Calculated properties

DFT-PBEsol gives Pt$_7$Ag in Fm-3m, cubic a softest optical mode frequency at q = 0 (negative if unstable) of 90.78 cm⁻¹.

DFT (LDA) predicts that CrPd2PtNi4 in P4/mmm (remark: not the ground state) has a softest optical mode frequency at q = 0 (negative if unstable) of 110.4 cm⁻¹.